Simulation summary

crystal, system, theory, d(H–C) of the forming bond [angstrom], Mayer bond order of the forming H-C bond
transition state of the gas-phase protolysis MoCp2Cl2 + HCl → MoCpCl3 + CpH, triplet path, ωB97X-D3(BJ), 1.63, 0.23
transition state of the gas-phase protolysis Rh(MeCp)(chd) + HCOOH → Rh(HCOO)(chd) + MeCpH, "singlet path; MeCpH: 1-methylcyclopentadiene, chd: 1,3-cyclohexadiene", ωB97X-D3(BJ), 1.43, 0.45